Calculated properties

Q: What does HSE06 ΔSCF on r²SCAN geometries give for a Ga atom (neighbours O at 1.80, 1.82 and 1.95 Å; H at 1.59 Å; nearest metal Zn at 3.00 Å; 1.59 Å from the defect) at an O vacancy holding one H (charge -1; as H on metal; the missing O was bonded to 1 Ga and 2 Zn; nearest metals Ga at 1.8 Å, Zn at 2.1 Å, Zn at 2.6 Å, In at 2.9 Å and Ga at 3.1 Å) in low-density a-InGaZnO<sub>4</sub> (ρ = 5.53 g/cm³) (remark: not checked against measurements; a learned potential made the glass; the structure isn't a minimum in HSE06; it may ionize in a larger cell; metals trap two of the electrons, and in HSE06 such forms are almost never as stable as charge +1; includes a lasting rearrangement of the glass; without the cell's charged background, about 0.2 eV higher per unit of positive charge)?
A: The core-level Ga 2p binding-energy shift (relative to its element's mean in the defect-free film) is -0.16 eV.